{"compound": "Al3CuGd3Ge2", "space_group": "P-62m, hexagonal", "method": "r²SCAN", "5d-projected electron count per Gd site in the occupied bands": 2.3, "centre of gravity of the occupied Gd 5d states with respect to the Fermi energy [eV]": -2.55, "4f-projected electron count per Gd site in the occupied bands": 7.0, "centre of gravity of the occupied Gd 4f states with respect to the Fermi energy [eV]": -5.29, "3d-projected electron count per Cu site in the occupied bands": 9.7, "centre of gravity of the occupied Cu 3d states with respect to the Fermi energy [eV]": -3.77}
{"compound": "silver hexafluoroantimonate(V)", "space_group": "Fm-3m, cubic", "method": "r²SCAN", "closest Sb–F contact distance [Å]": 1.90, "closest Ag–F contact distance [Å]": 2.42}
{"compound": "Au5In", "space_group": "Cmmm", "method": "r²SCAN", "average Bader volume per Au atom [Å^3]": 18.7, "average Bader volume per In atom [Å^3]": 15.1}
{"compound": "MnSr4N4", "space_group": "P-1, triclinic", "method": "r²SCAN", "closest Mn–N contact distance [Å]": 1.78, "closest Sr–N contact distance [Å]": 2.42}
{"compound": "AlRhFeTi", "space_group": "F-43m, cubic", "method": "r²SCAN", "C11 [GPa]": 395, "C12 [GPa]": 121, "C44 [GPa]": 133}
{"compound": "tin(II) telluride", "space_group": "Pnma, orthorhombic", "method": "r2SCAN+rVV10", "5s-projected electron count per Sn site in the occupied bands": 1.8, "occupied Sn 5s band center relative to the valence band maximum [eV]": -6.24, "5p-projected electron count per Sn site in the occupied bands": 2.0, "5s-projected electron count per Te site in the occupied bands": 1.8, "occupied Te 5s band center relative to the valence band maximum [eV]": -11.27, "5p-projected electron count per Te site in the occupied bands": 4.3}
{"compound": "CoMoP2", "space_group": "Pnma, orthorhombic", "method": "r²SCAN", "real part of the dielectric function at 633 nm": 9.9, "imaginary permittivity ε″ at 633 nm": 19}
{"compound": "CuSc3", "space_group": "Pnma, orthorhombic", "method": "r²SCAN", "real part of the dielectric function at 633 nm": -2.1, "imaginary permittivity ε″ at 633 nm": 20}
{"compound": "Pa2CdCeO8", "space_group": "I-4m2, tetragonal", "method": "r²SCAN", "ab-plane hole mass [m_0]": 1.2, "m*h,∥c [m_0]": 3.2}
{"compound": "Ni4MgNdH4", "space_group": "Pmn2_1, orthorhombic", "method": "r²SCAN", "5d-projected electron count per Nd site in the occupied bands": 2.6, "centre of gravity of the occupied Nd 5d states with respect to the Fermi energy [eV]": -3.51, "3d-projected electron count per Ni site in the occupied bands": 8.9, "centre of gravity of the occupied Ni 3d states with respect to the Fermi energy [eV]": -2.03, "1s-projected electron count per H site in the occupied bands": 1.3, "centre of gravity of the occupied H 1s states with respect to the Fermi energy [eV]": -6.58}
{"compound": "Ca2Cu2Sn", "space_group": "C2/c", "method": "r²SCAN", "CIE L*": 81, "CIE 1976 a* coordinate": 0.00, "color parameter b*": 6, "C*ab": 6}
{"compound": "PuAlF6", "space_group": "Fm-3m, cubic", "method": "r²SCAN", "ΔE_hull [meV/atom]": 93, "atomization energy per atom [eV/atom]": 5.45, "mass density [g cm⁻³]": 4.64}